First-principles data

[r²SCAN+rVV10] Si₀.₅Ge₀.₅(001)-(2×1) at the Si in-plane lattice parameter (ε = −2.0%), otherwise clean, reaction SiHCl* → SiCl* + H* (decomposition of an adsorbed fragment; the group's H moves to a surface Si atom that is two bonds from its site) bridging the two atoms of one dimer (Si and Si), surface supercell of 2.36 nm² (remark: one random arrangement of the alloy): R(H-Si) in the transition-state geometry, new bond = 1.69 Å, R(Si-H) in the transition-state geometry, bond broken = 2.03 Å, minimum possible magnitude of the imaginary frequency at the saddle point = 730 1/cm